DFT results

r²SCAN gives Ag6PdF12 (R-3, no. 148) an E_form of -1.35 eV/atom.

r²SCAN predicts that MgZr4O9 (C2/m) has an E_form of -3.57 eV/atom.

r2SCAN+U gives K3Mn2F7 (I4/mmm, no. 139) an E_form of -3.02 eV/atom.

r²SCAN gives ScZrN (P-6m2, no. 187) an E_form of -1.38 eV/atom.